Calculated properties

r2SCAN+rVV10 gives a substrate-free HfO2 film 8 cation layers thick, cut parallel to the (-101) plane of the monoclinic P21/c crystal (peroxide-type oxygen adsorption on both sides, 1 O per side per 35 Å² cell) (remark: not checked against measurements; the k-mesh can miss a band edge) a mean ionization potential (IP) of the top and bottom surfaces of 7.33 eV, an electron affinity χ (two-surface average) of 3.68 eV and a theoretical band gap (counting any surface states) of 3.65 eV.